Computed values

| Compound | Case | Functional | Remark | Infrared intensity lost (per cell, as that of one line of the same height) [km/mol] |
|---|---|---|---|---|
| (0001) face of beta-Si$_3$N$_4$ carrying 6.0 NH$_2$ sites and 6.0 NH sites per nm² | loss peak (mostly the twist of NH2 bonded to two Si) in the infrared difference spectrum (after less before, reacting groups only, field normal to the surface, 20 cm-1 line width) of the step N-MoCl4* + NH3 → N-MoCl3(NH2)* + HCl (earlier: MoCl5 binds at N-H and loses Cl as HCl; one surface proton had also moved), 1.5 nm² cell | r2SCAN+rVV10 | not checked against measurements; the product may have lower forms | 50 |
| α-cristobalite SiO2(101) with 4.9 single silanols per nm² | loss peak (mostly the bend of OH bonded to Si) in the infrared difference spectrum (after less before, reacting groups only, field normal to the surface, 20 cm-1 line width) of the step Sn-O-H* + HfCl4 → Sn-O-HfCl3* + HCl (earlier: SnCl4 binds at O-H and loses Cl as HCl, then H2O replaces the grafted group's Cl with OH, releasing HCl (three times)), 1.6 nm² cell | r2SCAN+rVV10 | not checked against measurements; the product may have lower forms | 23 |